Q: What does DFT (r2SCAN) give for CaLaC4 (space group #141)?
A: The density is 3.82 g/cc, the E_compound − E_competing phases is 54 meV atom⁻¹, the crystal binding energy relative to isolated atoms is 6.31 eV per atom and the DOS(EF) is 0.15 per eV per atom.

Q: What does a learned potential, on a structure that the potential relaxed and DFT didn't give for AgHg2GaSCl3 (space group P-1)?
A: The volume after relaxation with a machine-learning interatomic potential instead of DFT is 24.09 Å³ per atom, the MLFF formation energy E_form of the MLFF-optimised structure without DFT re-optimisation is -0.740 eV per atom and the MLP-predicted formation energy with respect to competing phases for a structure relaxed by the MLP only, without DFT is 35 meV atom⁻¹.

Q: What does DFT (r2SCAN) give for ZnPtF6 (space group #148)?
A: The density is 6.32 g/cc, the E_compound − E_competing phases is -85 meV atom⁻¹ and the crystal binding energy relative to isolated atoms is 3.51 eV per atom.
When it is measured, the density is 6.31 g/cm³ (LiSbF6 type, powder).

Task: estimate the r2SCAN+U result for Cs3GaO3 (space group C2/m).
Answer: magnetic moment per atom 0.00 Bohr magnetons per atom

Q: What does r2SCAN, with independent particles give for Hf3Ge (space group #86) (gap: HSE06)?
A: The thickness for OD 3 at 193 nm is 51 nm, the index of refraction of the film at 193 nm is 2.12 and the film k at 193 nm is 2.05.

Q: What does hybrid DFT (HSE06) give for Cu10Mg5Hf3Ti2O20 (space group #12)?
A: The calculated minimum vertical gap between the valence and conduction bands is 3.10 eV and the density is 5.82 g/cc.

Q: What does DFT (r2SCAN) give for BaPd2As2 (space group #123)?
A: The volume is 22.3 Å³ per atom.

Q: What does r2SCAN+DMFT at 600 K with J = 0.95 eV and a fixed double counting give for Fe2VSi (space group Fm-3m) (j: 0.95, double counting: fixed, bands: r2scan, kelvin: 600)?
A: The relative change in resistivity for a tenfold reduction in the assumed scattering rate is 43 % and the electronic contribution to the thermal conductivity of the paramagnetic phase at 600 K (DMFT) is 11.7 W m⁻¹ K⁻¹.